Computed values

YCBr (#12); r²SCAN+rVV10; mean atomic volume 21.4 Å³/atom
Be4Al5B11O28 (#1); DFT (r2SCAN); mean atomic volume 8.3 Å³/atom